DFT results

Task: estimate the r2SCAN with the gap of HSE06, with independent particles result for BeGa₂SnO₆ (No. 62).
Answer: highest principal long-wave refractive index 1.89 and energy of the single oscillator that stands for its dispersion 11.1 eV

Q: What does r2SCAN with the gap of HSE06, with independent particles give for BaCdS₂ (No. 166)?
A: The highest principal long-wave refractive index is 2.44 and the energy of the single oscillator that stands for its dispersion is 6.2 eV.

Q: What does r2SCAN with the gap of HSE06, with independent particles give for barium tetraborate (No. 62)?
A: The highest principal long-wave refractive index is 1.74 and the energy of the single oscillator that stands for its dispersion is 15.1 eV.

Task: estimate the r2SCAN with the gap of HSE06, with independent particles result for Lu₂Mg₂BeHfTi₂O₁₂ (No. 142).
Answer: highest principal long-wave refractive index 2.01 and energy of the single oscillator that stands for its dispersion 9.6 eV

Q: What does r2SCAN with the gap of HSE06, with independent particles give for trirutile-type Al₂TeO₆?
A: The highest principal long-wave refractive index is 1.89 and the energy of the single oscillator that stands for its dispersion is 11.7 eV.